Calculated properties

At the r2SCAN level, maldonite (Au₂Bi) shows a mean Bader effective charge QB of Au of -0.28 e and a mean Bader effective charge QB of Bi of 0.56 e.